Relaxed structures from a DFT study of amorphous Ti48Si12N40; melt-quenched

They can include metastable forms, forms that only their symmetry keeps from distorting, and reference structures, such as a clean host or a free molecule. Many lattices were held, and may come from another functional. Learned potentials proposed many of the starting structures, and made any amorphous part.

A cell of the glass (56 N, 17 Si and 67 Ti atoms), relaxed in PBEsol with its volume free:
140
Lattice="11.8512 0 0 0 11.8512 0 0 0 11.8512" pbc="T T T"
N 7.922 6.614 0.148
N 3.431 9.944 0.084
Si 3.251 7.047 0.165
Ti 3.418 0.16 0.39
Ti 6.083 0.948 0.524
Si 10.503 1.798 0.625
N 11.165 7.167 0.559
Ti 1.452 9.983 0.765
Si 3.246 2.824 0.884
Ti 0.919 0.873 1.032
Ti 8.204 4.717 0.974
N 6.011 8.921 1.017
Ti 2.004 4.885 1.116
Ti 11.15 5.136 1.059
Ti 9.971 11.113 1.339
N 5.055 11.348 1.368
Ti 6.397 7.068 1.486
Ti 9.277 7.271 1.512
N 9.404 9.219 1.496
N 3.936 4.29 1.714
N 2.752 1.385 1.772
Ti 8.228 1.702 1.846
Ti 0.845 7.5 1.944
Ti 4.204 9.565 1.932
N 7.988 11.571 1.917
N 0.211 11.236 1.984
Ti 7.493 9.677 2.092
Si 0.173 3.083 2.22
N 6.174 1.89 2.358
N 9.597 5.423 2.386
Ti 3.965 6.249 2.502
N 2.086 9.031 2.466
N 7.728 3.796 2.643
Ti 5.751 3.968 2.57
N 0.782 5.646 2.574
N 7.843 7.649 2.858
Ti 5.156 0.376 3.181
N 5.797 6.032 3.183
Ti 11.029 0.825 3.275
Ti 9.645 3.553 3.295
Ti 0.326 9.843 3.369
Ti 2.167 2.285 3.531
N 11.351 8.002 3.506
Ti 7.803 5.697 3.614
Ti 10.974 6.08 3.639
N 9.113 1.572 3.67
N 10.245 10.763 3.728
Ti 9.401 8.902 3.756
N 4.105 10.496 3.782
Ti 8.385 11.573 4.012
N 3.734 1.29 4.135
Ti 7.205 2.34 4.219
Ti 3.139 8.758 4.241
Ti 1.883 5.344 4.346
Ti 6.42 7.906 4.253
N 7.409 9.762 4.267
N 3.308 6.679 4.358
Si 11.818 3.164 4.624
N 2.973 3.805 4.706
N 6.422 0.51 4.782
N 5.837 3.723 4.789
Ti 5.013 5.539 5.013
Ti 2.917 11.582 4.962
N 8.704 3.729 5.102
Ti 5.503 10.333 5.237
Ti 4.315 2.613 5.344
N 10.419 6.164 5.42
Si 0.549 0.976 5.464
N 6.844 6.31 5.505
Ti 9.584 1.867 5.678
Ti 11.404 7.828 5.725
Ti 10.652 10.741 5.719
N 4.593 8.598 5.782
N 9.793 8.857 5.803
Si 1.286 9.738 5.768
Ti 8.674 6.986 6.04
N 8.978 11.699 6.156
Ti 7.307 4.447 6.276
N 1.718 5.699 6.3
Ti 8.074 9.732 6.253
Ti 10.319 4.406 6.358
Ti 3.011 7.161 6.434
N 4.217 11.328 6.354
Ti 1.809 3.638 6.496
Ti 7.179 0.594 6.597
Ti 5.878 7.741 6.978
N 3.464 2.472 7.065
N 8.837 5.357 7.235
Ti 3.284 9.826 7.339
N 4.52 6.29 7.372
N 0.189 4.143 7.481
N 9.837 2.622 7.629
N 7.941 8.077 7.598
N 11.41 7.264 7.657
Ti 0.866 11.478 7.669
Ti 4.008 0.703 7.811
Ti 10.109 0.597 8.063
N 5.938 0.833 8.115
N 6.652 3.819 8.051
Ti 0.918 5.979 8.093
N 2.189 7.986 8.335
Ti 9.598 6.92 8.383
N 11.026 10.547 8.357
Ti 5.089 4.903 8.61
N 2.643 11.396 8.615
Ti 0.2 8.802 8.729
Ti 11.409 2.983 8.837
Si 3.354 3.079 8.795
Ti 8.541 4.025 8.758
N 8.477 11.821 8.862
N 0.08 1.036 8.984
Si 5 9.313 9.1
Ti 6.689 11.161 9.117
Ti 6.088 2.383 9.235
Ti 3.743 7.201 9.214
Si 7.24 8.61 9.167
Ti 9.426 10.025 9.37
N 8.443 5.774 9.624
Ti 1.904 1.083 9.83
N 9.999 8.192 9.922
Ti 2.496 10.058 10.128
N 5.569 5.931 10.233
Si 0.091 4.986 10.392
Si 2.595 5.189 10.353
Si 7.141 6.619 10.398
Ti 11.638 11.314 10.38
N 0.653 9.306 10.723
Ti 8.593 0.514 10.795
Si 4.234 2.012 10.81
Ti 9.856 6.424 10.914
N 6.794 11.555 10.992
Si 9.831 3.603 11.074
Ti 0.936 7.306 11.086
N 9.797 10.797 11.154
Si 7.426 2.946 11.255
N 1.613 11.654 11.298
Si 0.961 3.08 11.465
Ti 5.435 10.152 11.54
Ti 4.875 4.625 11.587
Ti 10.644 8.974 11.64

A cell of the glass (56 N, 17 Si and 67 Ti atoms), relaxed in PBEsol with its volume free:
140
Lattice="11.7763 0 0 0 11.7763 0 0 0 11.7763" pbc="T T T"
Ti 6.902 3.953 0.046
Si 10.265 9.959 0.431
Si 0.454 4.274 0.533
N 0.19 2.505 0.745
Ti 2.253 2.201 0.776
Ti 9.917 2.795 0.762
Ti 1.325 9.689 0.945
Ti 11.615 6.738 1.042
N 9.554 0.862 1.083
N 8.51 4.227 1.075
N 5.665 11.449 1.071
Ti 11.617 0.509 1.219
Ti 5.65 9.445 1.227
Ti 7.764 11.474 1.247
N 1.758 11.755 1.252
Ti 3.735 7.249 1.433
Ti 8.599 8.103 1.387
N 3.502 9.244 1.505
Si 5.117 4.934 1.634
N 9.711 6.587 1.561
Ti 3.695 11.31 1.55
Ti 5.616 1.612 1.666
N 3.661 1.497 2.099
Si 6.212 7.112 2.17
N 0.696 8.184 2.154
N 0.142 5.043 2.26
Ti 2.33 4.924 2.356
N 7.384 1.179 2.568
Ti 7.674 3.318 2.629
Ti 9.674 5.114 2.822
N 9.714 3.085 2.88
Si 9.672 10.294 2.939
Ti 9.418 1.173 3.033
N 1.966 3.032 3.072
Ti 11.699 3.008 3.111
N 2.611 6.766 3.052
N 11.594 0.992 3.168
Ti 1.912 0.985 3.292
N 5.86 2.974 3.346
Si 7.467 9.542 3.273
Ti 2.457 8.704 3.352
Si 11.659 9.053 3.439
Ti 3.973 2.792 3.632
Ti 0.451 6.516 3.669
N 7.845 4.9 3.758
N 5.737 6.906 3.872
Si 4.275 11.686 4.013
Ti 5.872 4.878 4.179
Ti 6.45 1.355 4.512
N 10.194 6.175 4.487
Ti 9.645 8.097 4.529
N 3.775 4.574 4.583
Ti 11.617 11.321 4.598
Si 6.895 7.804 4.849
Ti 1.787 3.894 4.934
Si 6.115 10.551 4.917
Ti 3.056 6.418 4.98
N 11.64 3.216 5.071
N 1.538 0.544 5.186
N 8.287 1.589 5.23
N 2.721 8.538 5.289
N 1.173 5.843 5.396
Ti 8.793 11.411 5.374
Ti 8.348 5.656 5.494
Ti 2.502 10.568 5.665
Ti 11.073 4.932 5.799
Ti 0.663 8.391 5.823
Ti 10.112 2.226 5.949
Ti 3.379 1.391 6.001
N 5.396 2.264 6.025
N 6.31 4.864 6.095
N 10.56 0.208 6.159
N 9.226 4.043 6.239
Ti 7.339 3.16 6.382
N 10.294 8.245 6.37
N 0.633 10.239 6.408
Ti 4.272 4.205 6.554
Si 5.58 9 6.569
N 8.61 10.359 6.936
N 3.718 6.161 7.041
Ti 0.638 0.387 7.141
Ti 5.897 6.496 7.12
Ti 8.191 8.377 7.063
Si 1.754 2.95 7.237
Ti 3.172 8.054 7.204
Ti 10.581 10.059 7.232
N 3.034 11.561 7.19
N 8.294 6.391 7.445
Ti 1.579 5.646 7.465
N 1.174 7.641 7.587
N 3.469 2.672 7.822
N 11.35 5.202 7.769
Ti 10.89 7.25 7.94
Ti 5.38 2.031 8.031
Ti 9.342 4.696 8.15
Ti 4.671 10.955 8.125
Si 11.265 2.812 8.191
N 7.19 3.139 8.276
N 6.224 0.344 8.546
Si 10.058 0.745 8.587
Ti 7.714 10.861 8.569
Ti 2.836 0.976 8.797
N 7.807 8.886 8.978
N 11.157 8.965 8.997
N 5.87 6.639 9.144
N 3.483 8.417 9.088
Ti 5.685 8.634 9.063
N 1.078 0.154 9.24
Ti 6.129 4.522 9.273
Ti 3.87 6.36 9.306
N 1.952 5.485 9.417
Ti 7.96 6.878 9.371
Ti 1.359 8.146 9.515
Ti 7.449 1.664 9.646
Ti 2.848 3.59 9.596
N 9.883 6.211 9.605
Ti 11.651 5.201 9.874
N 3.842 11.257 9.864
Ti 11.631 10.591 10.011
Si 9.714 2.949 10.071
Ti 0.291 1.776 10.322
Ti 10.432 7.915 10.548
N 2.354 1.907 10.605
N 7.402 5.299 10.566
Si 5.233 2.328 10.731
N 7.668 11.512 10.717
N 1.599 9.706 10.775
Ti 5.615 11.375 10.775
Ti 7.753 9.45 10.865
Ti 9.489 0.405 10.977
N 0.472 7.073 10.96
Ti 3.603 9.101 10.986
N 5.735 9.128 11.035
Ti 2.247 11.63 10.972
Si 4.394 4.455 11.281
Ti 2.115 5.912 11.333
Ti 5.996 6.889 11.289
N 3.861 6.953 11.289
N 8.349 7.586 11.301
Ti 9.076 5.676 11.594

A cell of the glass (56 N, 17 Si and 67 Ti atoms), relaxed in PBEsol with its volume free:
140
Lattice="11.8022 0 0 0 11.8022 0 0 0 11.8022" pbc="T T T"
Ti 6.664 8.326 0.071
Ti 7.319 2.358 0.276
N 9.05 3.376 0.318
Ti 2.57 5.031 0.35
Ti 0.321 6.791 0.337
N 8.55 8.861 0.341
Ti 0.318 0.37 0.441
N 11.614 2.403 0.459
N 2.466 7.01 0.51
Si 1.16 9.438 0.622
Ti 7.955 10.977 0.637
N 2.587 3.075 0.696
N 2.023 11.04 0.665
N 4.495 5.238 0.762
Ti 10.406 9.495 0.78
Ti 3.776 10.005 0.78
Ti 2.89 1.114 0.921
Ti 4.746 3.275 0.897
N 6.03 10.104 0.915
Ti 5.553 0.305 1.245
Ti 6.448 5.58 1.226
N 10.135 11.467 1.159
Ti 10.438 4.713 1.322
N 0.679 5.086 1.31
Ti 9.9 1.725 1.433
N 8.53 5.623 1.576
N 6.49 3.553 1.76
Ti 4.002 6.994 1.758
N 6.208 7.366 1.906
Ti 0.988 3.181 2.024
Ti 8.478 7.582 1.952
N 4.402 1.678 2.266
Si 7.744 0.835 2.437
N 4.092 8.902 2.367
N 1.335 1.115 2.506
Si 0.152 8.297 2.58
N 10.208 8.776 2.691
Ti 5.983 9.152 2.712
Ti 1.433 10.87 2.724
N 10.095 3.181 2.779
Ti 8.167 4.005 2.783
Ti 9.972 10.963 3.135
Ti 1.033 5.929 3.161
N 2.87 6.666 3.3
Ti 5.969 2.293 3.395
Ti 3.146 1.026 3.654
Ti 2.747 8.779 3.688
N 1.041 4.027 3.812
N 8.005 7.663 3.855
Si 0.18 1.023 3.987
N 2.929 10.838 4.033
Ti 9.399 1.745 4.141
N 0 10.996 4.06
N 6.624 4.032 4.233
Ti 10.747 4.295 4.232
Ti 9.98 7.017 4.165
N 8.93 5.188 4.377
Ti 7.141 6.001 4.51
N 6.309 9.867 4.591
Ti 7.222 11.662 4.658
N 9.112 11.158 5.013
N 11.608 5.931 5.09
Ti 3.538 6.596 5.129
Ti 8.257 9.161 5.052
N 3.905 8.501 5.247
Ti 4.518 10.424 5.256
N 7.717 1.677 5.386
Ti 5.17 3.996 5.559
N 10.168 8.397 5.575
Ti 8.14 3.706 5.696
Ti 1.464 4.75 5.651
Ti 10.863 10.253 5.719
Si 4.383 1.261 5.796
N 5.327 6.019 5.797
Ti 1.803 11.311 5.773
Si 2.19 2.23 5.994
Si 10.629 2.78 6.126
Ti 0.23 7.594 6.089
Ti 5.68 8.095 6.311
N 0.987 9.481 6.27
N 2.185 6.594 6.572
Ti 9.102 0.685 6.675
Si 11.7 0.783 6.714
N 7.576 8.611 6.758
N 6.478 3.527 6.927
Ti 6.526 1.512 7.023
N 8.658 5.751 6.996
Ti 2.789 8.805 6.985
Ti 10.706 5.128 7.101
Ti 6.63 5.501 7.342
Ti 9.311 7.688 7.311
N 4.868 9.661 7.291
Ti 3.916 6.051 7.826
N 11.246 7.024 7.762
Si 1.11 3.467 7.858
Ti 6.894 10.162 7.943
Ti 4.273 11.498 7.901
Ti 3.909 2.881 8.107
Ti 0.49 10.267 8.118
N 2.347 10.864 8.139
N 8.113 1.862 8.165
N 5.668 7.057 8.165
Si 9.649 10.601 8.198
Si 9.605 2.852 8.333
Ti 1.711 1.018 8.491
Ti 1.304 6.615 8.476
N 5.027 4.531 8.6
Si 8.761 5.016 8.735
N 2.992 7.712 8.73
N 6.103 0.024 8.806
Si 10.901 0.728 8.944
Ti 6.817 3.349 9.007
Ti 4.744 8.583 9.012
N 3.583 1.23 9.133
N 8.989 7.709 9.26
Si 11.466 4.329 9.532
Ti 7.159 7.138 9.478
Ti 7.947 0.493 9.604
Si 2.497 4.683 9.648
Ti 10.6 6.748 9.731
N 6.688 9.044 9.822
Ti 5.236 1.336 10.179
N 0.624 7.472 10.219
Ti 8.726 9.365 10.202
Si 11.741 9.232 10.378
Ti 2.769 11.281 10.36
Ti 5.197 5.053 10.518
N 1.518 0.942 10.652
Ti 2.525 8.021 10.715
N 4.027 9.374 10.723
Ti 5.748 10.638 10.652
Ti 10.194 2.439 10.782
N 5.784 3.202 10.883
Ti 1.238 2.781 10.95
Si 9.996 11.62 11.037
N 6.792 6.226 11.165
N 6.805 0.488 11.348
Ti 8.625 5.174 11.321
N 4.24 0.099 11.566
N 10.368 6.061 11.596
